First-principles data

[r2SCAN+rVV10] AgZn2GaTe4 in I-42m, No. 121: formation energy per atom = -0.4 eV per atom
[r2SCAN meta-GGA] ZnCo2Te4 in Fd-3m, No. 227, calculated at 300 K: 3rd-order/2nd-order force ratio in percent for thermal displacements with classical statistics = 16, percentage contribution of four-phonon processes to the scattering of heat-carrying phonons = 4, coherence contribution to lattice thermal conductivity in percent = 1
[r2SCAN meta-GGA] InAl2N3 in Cmc21, No. 36, calculated at 300 K: phonon frequency below which 50% of the heat is carried = 68 cm^-1, phonon frequency below which 90% of the heat is carried = 261 cm^-1
[r2SCAN + SOC] C10H14CuIS2 in C2/m, No. 12, electrons in the conduction band: S (900 K, doping 1e+18 cm⁻³) = -733 μV/K, S (900 K, doping 1e+19 cm⁻³) = -534 μV/K, S (900 K, doping 1e+20 cm⁻³) = -335 μV/K, S (900 K, doping 1e+21 cm⁻³) = -129 μV/K
[r2SCAN+U] YMnO3 in P63cm, No. 185: average on-site force constant of Y = 248 N/m, average on-site force constant of Mn = 272 N/m, average on-site force constant of O = 190 N/m
[r2SCAN meta-GGA] Ca2MoN3 in P-1, No. 2, calculated at 300 K: frequency below which phonons contribute 50% of κL in 100 nm grains = 82 cm^-1, frequency below which phonons contribute 90% of κL in 100 nm grains = 280 cm^-1
[r2SCAN meta-GGA] Cs2Mo3O10 in C2/c, No. 15: cell volume per atom = 20 Å3/atom
[HSE06 + SOC] elpasolite Cs2KScCl6, holes in the valence band: S (300 K, doping 1e+18 cm⁻³) = 743 μV/K, S (300 K, doping 1e+19 cm⁻³) = 545 μV/K, S (300 K, doping 1e+20 cm⁻³) = 347 μV/K, S (300 K, doping 1e+21 cm⁻³) = 153 μV/K